First-principles data

crystal; space group; system; theory; remark; result
ZrGeO4 (zirconium germanate); C2/c, #15; Mn substituting for Zr, 1 out of 4; N12; -; "net magnetic moment of the simulation cell (spin only) 3 Bohr magnetons; largest on-site spin moment 2.743 Bohr magnetons"
zinc-blende beryllium sulfide; F-43m, #216; Bi substituting for Be, dopant: Bi, 12.5%; AM05; doubtful; "net magnetic moment of the simulation cell (spin only) 0.359 Bohr magnetons; largest on-site spin moment 0.037 Bohr magnetons"
hexagonal mercuric oxide; -; Mn substituting for Hg, 1 out of 12; PBEsol+SOC; doubtful: the moment doesn't fit the electron count, so bands are partly filled on this k-mesh; "net magnetic moment of the simulation cell (spin only) 4.452 Bohr magnetons; largest on-site spin moment 3.926 Bohr magnetons; magnitude of the largest atomic orbital magnetic moment 0.014 Bohr magnetons"
reidite (ZrSiO4); I41/a; Co substituting for Si, 1 in 4; LAK; -; "net magnetic moment of the simulation cell (spin only) 5 Bohr magnetons; largest on-site spin moment 3.246 Bohr magnetons"
AgNaN2O4; Fdd2, #43; neutral N-site vacancy (site 2 of 2), cell size N_atoms = 32; mBEEF; -; "net magnetic moment of the simulation cell (spin only) 1 Bohr magnetons; largest on-site spin moment 0.447 Bohr magnetons"
AgAlSe2O8; C2/m; Ta substituting for Se, 1 in 8; rMS-RPBEl; -; "net magnetic moment of the simulation cell (spin only) 1 Bohr magnetons; largest on-site spin moment 0.382 Bohr magnetons"
NbCrBa2O6; Fm-3m, #225; Sc substituting for Cr, 1 out of 4; rVV10; not the ground state; "net magnetic moment of the simulation cell (spin only) 9 Bohr magnetons; largest on-site spin moment 2.654 Bohr magnetons"
alpha-Cu3V2O8; P-1; Au substituting for Cu (4-fold site), 1 in 6; vdW-DF-C09; -; "net magnetic moment of the simulation cell (spin only) 2.04 Bohr magnetons; largest on-site spin moment 0.419 Bohr magnetons"